{"compound": "unsupported (001) nanosheet comprising 2 cationic layers of m-HfO2 (P21/c)", "system": "unpassivated", "method": "r2SCAN+rVV10", "remark": "not checked against measurements; it may have no barrier to the lower form; only metastable", "mean Bader charge of the cations in cation layer 1 from the higher-vacuum-level face [e]": 2.59, "mean Bader charge of the cations in cation layer 2 from the higher-vacuum-level face [e]": 2.56}
{"compound": "unsupported (100) nanosheet comprising 6 cationic layers of m-Hf0.5Zr0.5O2 (P21/c)", "system": "alternating Hf/Zr layers, 1 substitution(s) of 2 Cl for one O per 27 Å² cell on each side", "method": "r2SCAN+rVV10", "remark": "not checked against measurements", "⟨q_Bader⟩ of cations in cation layer 1 (surface layer = 1, average of both faces) [e]": 2.55, "⟨q_Bader⟩ of cations in cation layer 2 (surface layer = 1, average of both faces) [e]": 2.66, "⟨q_Bader⟩ of cations in cation layer 3 (surface layer = 1, average of both faces) [e]": 2.66}
{"compound": "a free-standing (100) film of 6 cation layers cut from monoclinic (P21/c) ZrO2", "system": "with 2 × (O replaced by NH) on each face per 28 Å² cell", "method": "r2SCAN+rVV10", "remark": "not checked against measurements", "⟨q_Bader⟩ of cations in cation layer 1 (surface layer = 1, average of both faces) [e]": 2.52, "⟨q_Bader⟩ of cations in cation layer 2 (surface layer = 1, average of both faces) [e]": 2.62, "⟨q_Bader⟩ of cations in cation layer 3 (surface layer = 1, average of both faces) [e]": 2.67}